r²SCAN+rVV10 run on the 180° domain wall on (10-10) in wurtzite Al0.083Ga0.917N, the zigzag inversion boundary IDB*, one random arrangement of 216 sites finished: mean bond length of Ga (inside a domain) = 1.944 Å, mean bond length of Al (inside a domain) = 1.893 Å, mean bond length of Ga (at the wall) = 1.938 Å, mean bond length of Al (at the wall) = 1.888 Å
r²SCAN+rVV10 run on w-GaN with a 180° domain wall on (213̄0), IDB* inversion domain boundary, kinks every 2½ unit cells, wall step by motion of these kinks, biaxial strain of -4% normal to the c axis finished: mean bond length of Ga (inside a domain) = 1.906 Å, mean bond length of Ga (at the wall) = 1.896 Å, mean bond length of Ga (at the moving wall's transition state) = 1.892 Å
r²SCAN+rVV10 run on w-Ga₀.₉₁₇La₀.₀₈₃N with a 180° domain wall on (101̄0), zigzag inversion domain wall IDB*, one random distribution of the alloying elements, 216 sites in the model finished: mean bond length of Ga (inside a domain) = 1.959 Å, mean bond length of La (inside a domain) = 2.318 Å, mean bond length of Ga (at the wall) = 1.953 Å, mean bond length of La (at the wall) = 2.386 Å
r²SCAN+rVV10 run on w-Ga₀.₉₁₇Y₀.₀₈₃N with a 180° domain wall on (101̄0), zigzag inversion domain wall IDB*, one random distribution of the alloying elements, 216 sites in the model finished: mean bond length of Ga (inside a domain) = 1.954 Å, mean bond length of Y (inside a domain) = 2.195 Å, mean bond length of Ga (at the wall) = 1.949 Å, mean bond length of Y (at the wall) = 2.205 Å
r²SCAN+rVV10 run on anatase TiO2 with 4 Ga for Ti and 4 Ta for Ti in 8 formula units, lowest arrangement found, stress-free, space group P2/c (remark: not checked against measurements) finished: mean bond length of Ga = 1.981 Å, effective coordination number of Ga = 5.9, mean bond length of Ta = 1.973 Å, effective coordination number of Ta = 5.9